{"formula": "Pt3PdLi4H4", "sg": "P4/mmm, tetragonal", "xc": "GGA-PBEsol", "electrical resistivity of a square nanowire 8 nm wide at 300 K [uOhm cm]": 5.1}
{"formula": "La4P3Se", "sg": "Pm-3m, cubic", "xc": "GGA-PBEsol", "electrical resistivity of a square nanowire 8 nm wide at 300 K [uOhm cm]": 48.9}
{"formula": "Al3CuMg3Si2", "sg": "P-62m, hexagonal", "xc": "GGA-PBEsol", "electrical resistivity of a square nanowire 8 nm wide at 300 K [uOhm cm]": 28.5}
{"formula": "ZrGa2Al", "sg": "I4/mmm", "xc": "GGA-PBEsol", "electrical resistivity of a square nanowire 8 nm wide at 300 K [uOhm cm]": 24.2}
{"formula": "tantalum monohydride", "sg": "Cccm, orthorhombic", "xc": "GGA-PBEsol", "electrical resistivity of a square nanowire 8 nm wide at 300 K [uOhm cm]": 20.8}
{"formula": "thorium hexaboride", "sg": "Pm-3m, cubic", "xc": "GGA-PBEsol", "electrical resistivity of a square nanowire 8 nm wide at 300 K [uOhm cm]": 19.2}
{"formula": "PtBa2Na", "sg": "R-3m, rhombohedral", "xc": "GGA-PBEsol", "electrical resistivity of a square nanowire 8 nm wide at 300 K [uOhm cm]": 59.5}
{"formula": "B2 NiAl", "sg": "Pm-3m", "xc": "GGA-PBEsol", "electrical resistivity of a square nanowire 8 nm wide at 300 K [uOhm cm]": 15.2, "electron–phonon resistivity ρe-ph at 300 K times mass density [μΩ cm g/cm³]": 33.6}
{"formula": "MoGe", "sg": "P2_13, cubic", "xc": "GGA-PBEsol", "electrical resistivity of a square nanowire 8 nm wide at 300 K [uOhm cm]": 82.9}
{"formula": "NiAs-type scandium monotelluride", "xc": "GGA-PBEsol", "electrical resistivity of a square nanowire 8 nm wide at 300 K [uOhm cm]": 46.3}
{"formula": "Ru2ThSi2", "sg": "I4/mmm, tetragonal", "xc": "GGA-PBEsol", "electrical resistivity of a square nanowire 8 nm wide at 300 K [uOhm cm]": 19.5}
{"formula": "PtTe2", "sg": "P-3m1", "xc": "GGA-PBEsol", "electrical resistivity of a square nanowire 8 nm wide at 300 K [uOhm cm]": 38.6}